Calculated properties

PBEsol on HSE06 geometries predicts that the Sn<sub>Hf</sub>-Zr<sub>Hf</sub> complex in monoclinic HfO<sub>2</sub> (P2<sub>1</sub>/c) (charge -1, spin 1/2, about C1 symmetry, nucleus: O with 3 Hf at 2.10 to 2.21 Å and 1 Sn at 2.35 Å, 2.35 Å from the atom with the most spin) (remark: this charge is never the stable one) has an a<sub>iso</sub>(¹⁷O) of -51.4 MHz, an axial component of the ¹⁷O hyperfine tensor, (A∥ − A<sub>iso</sub>)/2 of -5.61 MHz, an electric quadrupole interaction constant eQV_zz/h of O-17 of -1.54 MHz and a Voronoi atomic spin population ρ of 0.054 electrons.